Within DFT (PBEsol), Cu substituting for Ru (site 2 of 3) in Ru5Rh2Al7 (P2/m) (1 in 10) is found to have a substitution energy E_sub of 0.17 eV.
Within r²SCAN+rVV10, a Ca-for-La substitution in tetragonal LaVNiP2 (I-4m2) (substituted fraction x = 1/5) is found to have a substitution energy E_sub of 0.85 eV.
Within HSE12, monoclinic ordered In0.25Al0.75Sb(010) surface (Cm) (film thickness 8.9 Å) is found to have an ionization potential (IP) of 5.33 eV.
Within DFT (PBEsol), monoclinic Sc5S6 (C2/m) is found to have a DOS near EF (about ±0.4 eV) of 0.375 states/eV per atom.
hexagonal ordered Hf1.5Zr0.5NbN3 (P-6m2) was studied in HISS, where its DOS near EF (about ±0.4 eV) equals 0.261 states/eV per atom.
Within r2SCAN meta-GGA, the (001) surface of NiSb2 (Pa-3) (6.2 Å film) is found to have an average nearest-neighbour interatomic distance of 2.446 Å, a slab thickness between the outermost nuclei of 4.068 Å and a minimum distance between any two atoms of 2.437 Å.
cubic Be3HgS4 (P-43m) was studied in r2SCAN meta-GGA, where its conduction-band effective mass equals 0.22 m₀.
monoclinic PdGeS3 (C2/m) was studied in HISS+SOC, where its calculated largest Eg near the Fermi energy equals 2.754 eV and its calculated HOMO-LUMO energy gap ΔEHL equals 2.754 eV.